DFT results

Task: estimate the r²SCAN result for La_Y in Mg3Y3RhCuZn (P3, trigonal) (substitution level 1/9).
Answer: lattice parameter a 7.602 Å, cell length c 3.922 Å, average distance from the dopant site to its 11 nearest neighbors 3.246 Å and change in cell volume per atom 1.174 %

Q: What does HISS give for the NaInSi2O6 (001) surface (C2/c, monoclinic) (5.1 Å slab)?
A: The calculated energy gap is 3.8 eV.

Q: What does optB88-vdW give for Si_P (site 1 of 2) in ordered AlP0.5As0.25Sb0.25 (I-4, tetragonal) (substitution level 1/8) (remark: doubtful)?
A: The calculated widest gap in the density of states around EF is 0.697 eV.

Task: estimate the PBEsol result for the ordered InP0.75Sb0.25 (11-20) surface (R3m, rhombohedral) (4.3 Å slab).
Answer: VBM depth below vacuum 5.2 eV

Task: estimate the HSEsol result for the (100) surface of Pt4Ni5 (I4/mmm) (3.9 Å film).
Answer: calculated energy gap 0.0 eV

Q: What does PBEsol give for Hf4B3C (Pm-3m, cubic)?
A: The atomic volume is 13 Å³ per atom.

Task: estimate the PBEsol result for In3Al2P4Sb (R3m).
Answer: min. optical phonon freq. at Γ (imag. as negative) 38.05 cm⁻¹

Q: What does rVV10 give for HfTiSnS6 (Cm) (remark: without LO-TO splitting)?
A: The top zone-centre optical mode is 338 cm⁻¹.